Computed values

compound; symmetry; functional; result; experiment
InTlBr₂; R3̄m; r2SCAN; "mass density 5.39 g/cm3; signed distance to the hull of all other phases (positive above) 32 meV atom⁻¹; E_coh per atom 2.63 eV atom⁻¹"; -
PbK₉; P4/nmm; r2SCAN; "mass density 1.32 g/cm3; signed distance to the hull of all other phases (positive above) 70 meV atom⁻¹; E_coh per atom 1.05 eV atom⁻¹; DOS at E_F 0.78 per eV per atom"; -
PbPd₂Li₄Si; P4̄m2; r2SCAN; "mass density 6.65 g/cm3; signed distance to the hull of all other phases (positive above) 30 meV atom⁻¹; E_coh per atom 3.25 eV atom⁻¹; DOS at E_F 0.33 per eV per atom"; -
TiSCl; P1; r²SCAN+U+rVV10; mass density 2.96 g/cm3; -
AuBa₂Sb; Fm3̄m; r2SCAN; "mass density 6.97 g/cm3; E_coh per atom 3.63 eV atom⁻¹"; -
AlPtLa; I4₁md; r2SCAN; "mass density 8.43 g/cm3; E_coh per atom 5.45 eV atom⁻¹; DOS at E_F 0.682 per eV per atom"; -
Bi₂O₃ (bismuth oxide); R32; PBE; "mass density 8.46 g/cm3; signed distance to the hull of all other phases (positive above) 155 meV atom⁻¹; E_coh per atom 3.92 eV atom⁻¹"; "Bi2O3 (monoclinic, P21/c): cohesive energy = 3.573 eV per atom (0 K); Bi2O3 (α (bismite), P21/c): density = 9.371 g/cm³ (298 K, X-ray density)"
GdCu4Ag; F-43m; r2SCAN; "mass density 9.58 g/cm3; signed distance to the hull of all other phases (positive above) -34 meV atom⁻¹; E_coh per atom 3.94 eV atom⁻¹; DOS at E_F 0.46 per eV per atom"; -